Simulation summary

compound & space group & case & functional & remark & result \\
\hline
zinc-blende boron nitride & - & B-site Mg (MgB), N_defect = 1e20 cm^-3, charge state -1, free-carrier scattering omitted & PBEsol (partly with r²SCAN force constants) + T-matrix and Boltzmann transport & the same calculation in r2SCAN missed its lab check on dopants that give free carriers; the defect's scattering is probably a little low & lattice thermal conductivity at 300 K (with only the defect's force-constant change) 443 W/(m K) \\
wurtzite gallium nitride & - & interstitial Li (Liᵢ), +1 charge state, 1 × 10²⁰ defects per cm³, excluding scattering by free carriers, isotropic average & HSE06 (partly with r²SCAN force constants) + T-matrix and Boltzmann transport & the same calculation in r2SCAN missed its lab check on dopants that give free carriers; the defect's scattering is probably a little low & lattice thermal conductivity at 300 K (with only the defect's force-constant change, as if it had no mass) 165 W/(m K) \\
3C-gallium phosphide & - & P-site C (CP), N_defect = 1e20 cm^-3, charge state -1, free-carrier scattering omitted & HSE06 (partly with r²SCAN force constants) + T-matrix and Boltzmann transport & the same calculation in r2SCAN missed its lab check on dopants that give free carriers; the defect's scattering is probably a little low & lattice thermal conductivity at 300 K (free paths limited by boundaries to 20 nm) 7.28 W/(m K); lattice thermal conductivity at 300 K (free paths limited by boundaries to 100 nm) 18.5 W/(m K); lattice thermal conductivity at 300 K (free paths limited by boundaries to 1000 nm) 46.4 W/(m K) \\
B1 magnesium oxide & - & Mg-site Ni (NiMg), charge q = 0, 2S = 2 & r²SCAN + T-matrix and Boltzmann transport & this method missed its lab check; leaves out scattering by the defect's spin or reorientation & lattice thermal conductivity at 300 K (1e17 defects/cm³) 53.8 W/(m K); lattice thermal conductivity at 300 K (1e18 defects/cm³) 53.6 W/(m K); lattice thermal conductivity at 300 K (1e19 defects/cm³) 52.6 W/(m K); lattice thermal conductivity at 300 K (1e20 defects/cm³) 45.9 W/(m K); lattice thermal conductivity at 300 K (1e21 defects/cm³) 29.0 W/(m K) \\
4H-silicon carbide & - & C-site Ca (CaC), 4H polytype, hexagonal (h) C site, charge -1, 1 unpaired electron, Ca relaxed off the site, no free-carrier scattering, averaged over directions & r²SCAN + T-matrix and Boltzmann transport & this method missed its lab check on dopants that give free carriers; the defect's scattering is probably a little low; leaves out scattering by the defect's spin or reorientation; rough, as an atom is too loosely held to be harmonic; its structure depends on the supercell's size & lattice thermal conductivity at 300 K (1e17 defects/cm³) 427 W/(m K); lattice thermal conductivity at 300 K (1e18 defects/cm³) 411 W/(m K); lattice thermal conductivity at 300 K (1e19 defects/cm³) 315 W/(m K); lattice thermal conductivity at 300 K (1e20 defects/cm³) 145 W/(m K) \\
cubic diamond (carbon) & - & substitutional As (AsC), charge state +1, free-carrier scattering neglected & r²SCAN + T-matrix and Boltzmann transport & this method missed its lab check on dopants that give free carriers; rough, as it's largely extrapolated to long waves & lattice thermal conductivity at 300 K (1e21 defects/cm³) 171 W/(m K) \\
zinc-blende GaAs & F-43m & Co on Ga's site, charge -1, 3 unpaired electrons, no free-carrier scattering, 1e20 defects/cm³ & HSE06 (partly with r²SCAN force constants) + T-matrix and Boltzmann transport & the same calculation in r2SCAN missed its lab check on dopants that give free carriers; the defect's scattering is probably a little low; leaves out scattering by the defect's spin or reorientation; the change in the bonds probably reaches beyond the atoms calculated & lattice thermal conductivity at 300 K (with only the defect's force-constant change) 40.7 W/(m K) \\
cassiterite (tin dioxide) & - & Sn-site Ta (TaSn), +1 charge state, 1 × 10²⁰ defects per cm³, excluding scattering by free carriers, isotropic average & r²SCAN + T-matrix and Boltzmann transport & this method missed its lab check on dopants that give free carriers; the defect's scattering is probably a little low & lattice thermal conductivity at 300 K (with only the defect's force-constant change) 41.7 W/(m K) \\
diamond cubic Si & Fd-3m & Pb on Si's site, neutral, 1e20 defects/cm³ & r²SCAN + T-matrix and Boltzmann transport & this method missed its lab check & lattice thermal conductivity at 300 K (with only the defect's mass change) 57.5 W/(m K); lattice thermal conductivity at 300 K (with only the defect's force-constant change) 134 W/(m K) \\
β-gallium oxide & - & mean over all directions & PBEsol (partly with r²SCAN force constants) + Boltzmann transport (3- and 4-phonon and isotope scattering) & not checked against measurements & lattice thermal conductivity at 300 K (free paths limited by boundaries to 20 nm) 5.82 W/(m K); lattice thermal conductivity at 300 K (free paths limited by boundaries to 100 nm) 9.51 W/(m K); lattice thermal conductivity at 300 K (free paths limited by boundaries to 1000 nm) 14.2 W/(m K) \\
monoclinic zirconia & P2₁/c & O-site H (HO), orientation average for 1×10²⁰ defects per cm³ of charge +1 on 3-coordinated O sites, excluding phonon scattering by free carriers & r²SCAN + T-matrix and Boltzmann transport & this method missed its lab check on dopants that give free carriers; the defect's scattering is probably a little low; the host's anharmonic force constants fit less well than usual & lattice thermal conductivity at 300 K (with only the defect's force-constant change) 10.1 W/(m K) \\
α-alumina & R-3c & interstitial Na (Naᵢ), N_defect = 1e20 cm^-3, charge state +1, free-carrier scattering omitted & PBEsol (partly with r²SCAN force constants) + T-matrix and Boltzmann transport & the same calculation in r2SCAN missed its lab check on dopants that give free carriers; the defect's scattering is probably a little low & lattice thermal conductivity at 300 K (perpendicular to c) 31.4 W/(m K); lattice thermal conductivity at 300 K (along c) 31.7 W/(m K) \\